{"compound": "amorphous SiO2 with 4.1 OH/nm²", "system": "band of the O-H stretch of hydrogen-bonded OH bonded to Si (the higher in wavenumber of 2 such; one mode per cell) at the reacting site before the step O-H* + Si(nPr)(OMe)3 → O-Si(OMe)3* + C3H8, 1.5 nm² per periodic cell", "method": "PBEsol", "remark": "not checked against measurements; one small patch, and a learned potential made the glass", "integrated IR absorption intensity per cell, polarised along the surface normal [km/mol]": 12}
{"compound": "initially bare GaAs(110), after adsorbing 4.4 O per nm²", "system": "1.35 nm² cell", "method": "HSE06//r2SCAN+rVV10", "remark": "a rebuilt layer, which a real surface needn't reach; r2SCAN+rVV10 missed its lab check on level shifts", "E_vac(modified) − E_vac(unmodified), each relative to the potential deep in the slab [eV]": 0.06}
{"compound": "gallium nitride", "system": "Mn_Ga–In_Ga pair, charge state -1, total spin 5/2, point group approx. Cs", "method": "HSE06", "net unpaired spin on all gallium atoms combined [electrons]": 0.11, "net unpaired spin on all indium atoms combined [electrons]": 0.01, "net unpaired spin on all manganese atoms combined [electrons]": 4.56, "net unpaired spin on all nitrogen atoms combined [electrons]": 0.33}
{"compound": "aluminum nitride", "system": "V_N–S_N pair, q = -2", "method": "r2SCAN", "remark": "leaves out electrons in basins with no nucleus", "net atomic charge from Bader analysis for one Al atom 1.2 Å from the center of the defect [e]": 1.93, "mean Bader charge on 2 Al atoms at 2.3 Å from the defect centre [e]": 1.23, "mean Bader charge on 2 Al atoms at 2.7 Å from the defect centre [e]": 2.38, "mean Bader charge on 2 N atoms at 2.7 Å from the defect centre [e]": -2.41, "net atomic charge from Bader analysis for one Al atom 3.2 Å from the center of the defect [e]": 2.08, "net atomic charge from Bader analysis for one Al atom 3.3 Å from the center of the defect [e]": 2.38}
{"compound": "a-Ga2O3", "system": "H atom (neighbours Ga at 1.59 Å (which has 4 O), Ga at 2.01 Å (4 O); nearest O at 2.35 and 2.37 Å) at an O vacancy holding one H (charge -1; as H on metal; the missing O was bonded to 3 Ga; nearest metals Ga at 1.5 Å, Ga at 1.7 Å, Ga at 2.0 Å, Ga at 3.1 Å and Ga at 3.3 Å)", "method": "HSE06 on r2SCAN geometries", "remark": "such values missed their lab check, which had only other elements; a learned potential made the glass; metals trap two of the electrons", "C_Q(²H) [MHz]": 0.058, "electric field gradient asymmetry parameter": 0.48}
{"compound": "monoclinic hafnia", "system": "Li_i–S_O pair, charge +1, on the O site with 3 Hf at 2.04 to 2.14 Å, atom: S with 5 Hf at 2.37 to 3.27 Å, 7 O at 2.66 to 2.98 Å and 1 Li at 2.68 Å, part of the defect", "method": "r2SCAN ΔSCF", "remark": "such values missed their lab check, which had only other elements", "S 2p core-level shift with respect to S_O in the 0 charge state [eV]": 0.27, "initial-state term of ΔEB(S 2p) (reference: S on the O site, defect charge 0) [eV]": 0.26, "final-state screening term in ΔEB(S 2p) relative to S_O(q = 0) [eV]": 0.01}
{"compound": "4H-silicon carbide", "system": "Sc_Si–S_C pair, 4H polytype, +1 charge state, at the C site with 4 Si neighbors at 1.89 Å and the Si site with 4 C neighbors at 1.88–1.89 Å", "method": "r2SCAN", "remark": "such values missed their lab check", "initial-state C 1s BE shift vs. the perfect crystal (avg. of 3 atoms, 2.4 Å from defect center) [eV]": -0.63, "initial-state Si 2p BE shift vs. the perfect crystal (avg. of 3 atoms, 2.9 Å from defect center) [eV]": 0.97, "initial-state C 1s BE shift vs. the perfect crystal (avg. of 4 atoms, 3.4 Å from defect center) [eV]": 0.54, "initial-state C 1s core-level binding energy shift relative to the pristine crystal for an atom 3.6 Å from the defect center [eV]": 1.05, "initial-state Si 2p BE shift vs. the perfect crystal (avg. of 3 atoms, 3.7 Å from defect center) [eV]": 0.23, "initial-state Si 2p core-level binding energy shift relative to the pristine crystal for an atom 4.5 Å from the defect center [eV]": 0.65}
{"compound": "bare (-111) surface of monoclinic ZrO2", "system": "surface Zr atom (bonded to 6 O, and to Cl of the adsorbate; 1.3 Å below the adsorbate-free surface's top heavy atom; one of 4 alike) beside the adsorbed product of the step TiCl3* → TiCl2* + Cl* (earlier: TiCl4 dissociates at its bond to Cl), surface concentration Γ = 0.75 nm⁻²", "method": "r2SCAN ΔSCF on r2SCAN+rVV10 geometries", "remark": "its lab check passed, but had no case like this; its calibration, in a metal, may not carry over; the product may have lower forms; less sure for a transition metal in a compound", "binding energy Eb of the zirconium 3d5/2 level with respect to the vacuum level of the surface without adsorbates (calibrated to one measured line) [eV]": 186.92}
{"compound": "silicon", "space_group": "Fd-3m", "system": "Ir on Si's site at the 30° Shockley partial, Burgers vector 1/6⟨112⟩, line along ⟨110⟩, glide plane (111), core structure: glide set, with its core atoms paired along the line, one defect per 15.4 Å of line", "method": "HSE06 on r2SCAN geometries", "remark": "the same calculation in r2SCAN missed its lab check", "segregation energy from the bulk (charge state +1) to the dislocation core (charge state -1), Fermi level at mid-gap, sign chosen so that positive means attraction [eV]": 0.63, "binding energy to the dislocation in charge state +1 (positive = attractive) [eV]": 0.09, "binding energy to the dislocation in charge state 0 (positive = attractive) [eV]": 0.42, "binding energy to the dislocation in charge state -1 (positive = attractive) [eV]": 1.01}
{"compound": "silicon-doped, cation-deficient AlN, hexagonal BN-like polymorph with planarity enforced, 6.25% dopant and 2.08% compensating vacancies on cation sites", "system": "+3% biaxial strain relative to the wurtzite phase's (0001) plane, one Al44Si3N48 SQS cell", "method": "r2SCAN", "remark": "not checked against measurements", "film energy relative to the wurtzite-type film [meV per formula unit]": 215.2}
{"compound": "amorphous InGaZnO4 with 6.9 OH per nm²", "system": "surface O atom (bonded to 2 Zn, and to Zr of the adsorbate; 0.3 Å below the adsorbate-free surface's top heavy atom) beside the adsorbed product of the step O-H* + O-ZrCl3* → (O)2ZrCl2* + HCl (earlier: ZrCl4 binds at O-H and loses Cl as HCl), coverage 0.86 per nm²", "method": "r2SCAN ΔSCF on r2SCAN+rVV10 geometries", "remark": "its lab check passed, but had no case like this; one small patch, and a learned potential made the glass; the surface is metastable, as it has a lower form; the product may have lower forms", "binding energy Eb of the oxygen 1s level with respect to the vacuum level of the surface without adsorbates (calibrated to one measured line) [eV]": 534.70, "ΔBE(O 1s) vs. the substrate peak [eV]": 0.15, "initial-state contribution to the substrate-referenced oxygen 1s binding-energy shift [eV]": -0.12, "final-state contribution to the O 1s core-level shift relative to the substrate peak [eV]": 0.27}
{"compound": "initial complex formed between Ta(OH)I4 and H2O in the gas phase before protolytic cleavage to Ta(OH)2I3 and HI", "system": "2S+1 = 1", "method": "ωB97M-V//ωB97X-D3(BJ)", "remark": "not checked against measurements", "H − H(separated reactants) at 298 K [kJ mol⁻¹]": -77.5}